Simulation summary

compound; space group; method; remark; result
NaH4WNS4; I-4; r²SCAN+D3(BJ); -; hole mass (harmonic mean over directions) 1.279 m_e
CsRbK2Cl4; P2/m; PBEsol; doubtful; hole mass (harmonic mean over directions) 1.752 m_e
BeSnPAs; I2_12_12_1, orthorhombic; HSE03; -; "hole mass (harmonic mean over directions) 0.208 m_e; shear modulus (Hill average) 51.09 GPa; Young's modulus (Hill average) 124.5 GPa; Poisson's ratio (Hill average) 0.219; longitudinal speed of sound in a polycrystal 5.533 km/s; transverse speed of sound in a polycrystal 3.321 km/s"
Ba2SrSiO5; I4/mcm, tetragonal; LDA; doubtful; hole mass (harmonic mean over directions) 1.103 m_e
MgLu2HfO6; R3, rhombohedral; r²SCAN; doubtful; hole mass (harmonic mean over directions) 1.383 m_e
Cs2RbTlCl4; I4/mmm, tetragonal; r²SCAN+D3(BJ)-ATM; -; "hole mass (harmonic mean over directions) 0.842 m_e; highest zone-centre vibration of the computed cell 143.2 cm⁻¹"
Mg2Zn3Se3Te2; Cm; LDA; doubtful; hole mass (harmonic mean over directions) 0.270 m_e
Y4AlGa3O12; P-1, triclinic; LDA; doubtful; hole mass (harmonic mean over directions) 3.068 m_e
Ba3SnTi2O9; P-3m1, trigonal; mBJ; doubtful; hole mass (harmonic mean over directions) 1.335 m_e
Ca3SnTe4; Pm-3m, cubic; LDA; -; "hole mass (harmonic mean over directions) 0.047 m_e; shear modulus (Hill average) 25.80 GPa; Young's modulus (Hill average) 65.00 GPa; highest zone-centre vibration of the computed cell 177.2 cm⁻¹; Poisson's ratio (Hill average) 0.260; longitudinal speed of sound in a polycrystal 3.945 km/s"
PbHg2MgS4; I-4, tetragonal; r²SCAN; -; "hole mass (harmonic mean over directions) 1.145 m_e; elastic constant C11 60.65 GPa; elastic constant C12 47.03 GPa; elastic constant C13 48.26 GPa; elastic constant C33 61.42 GPa; elastic constant C44 -0.22 GPa"
ordered Mg0.5Hg0.5Te; Cm, monoclinic; LDA; -; hole mass (harmonic mean over directions) 0.207 m_e
CuAgHgGeS4; I-4, tetragonal; r²SCAN; doubtful: the gap is so narrow that the bands may be inverted; hole mass (harmonic mean over directions) 0.203 m_e
PbMgCd2TeSSe2; P1, triclinic; EV93; doubtful; hole mass (harmonic mean over directions) 0.830 m_e
Al6Si5; R-3c, rhombohedral; PBEsol; -; "hole mass (harmonic mean over directions) 0.343 m_e; shear modulus (Hill average) 43.03 GPa; Young's modulus (Hill average) 109.6 GPa; elastic constant C11 133.4 GPa; elastic constant C12 49.87 GPa; elastic constant C13 48.12 GPa"
BeCd5S4Se2; Cm, monoclinic; PBEsol; -; "hole mass (harmonic mean over directions) 0.337 m_e; shear modulus (Hill average) 18.99 GPa; Young's modulus (Hill average) 51.53 GPa; Poisson's ratio (Hill average) 0.357; longitudinal speed of sound in a polycrystal 4.136 km/s"
GeBi2SeTe3; R3m, rhombohedral; r²SCAN+rVV10; doubtful: the gap is so narrow that the bands may be inverted; hole mass (harmonic mean over directions) 0.280 m_e
LaAuOS; Cmme, orthorhombic; LDA; -; "hole mass (harmonic mean over directions) 0.253 m_e; shear modulus (Hill average) 36.84 GPa; Young's modulus (Hill average) 97.73 GPa; Poisson's ratio (Hill average) 0.327; longitudinal speed of sound in a polycrystal 4.051 km/s"
Al5P4Sb; I-4; rev-vdW-DF2; -; hole mass (harmonic mean over directions) 0.334 m_e
La2NbAsO8; I-4m2, tetragonal; MS-PBEl; doubtful; hole mass (harmonic mean over directions) 1.953 m_e
BaSrScNbO6; Cm, monoclinic; r²SCAN; doubtful; hole mass (harmonic mean over directions) 1.819 m_e
YAgSe2; P-3m1, trigonal; PBEsol; -; "hole mass (harmonic mean over directions) 0.280 m_e; shear modulus (Hill average) 22.25 GPa; Young's modulus (Hill average) 60.19 GPa; elastic constant C11 106.7 GPa; elastic constant C12 48.09 GPa"
GaAl5N5As; R3, rhombohedral; PBEsol; -; "hole mass (harmonic mean over directions) 0.703 m_e; shear modulus (Hill average) 86.73 GPa; Young's modulus (Hill average) 220.1 GPa; elastic constant C11 291.7 GPa; elastic constant C12 114.0 GPa"
BaZrWO6; P312, trigonal; r²SCAN; -; hole mass (harmonic mean over directions) 1.171 m_e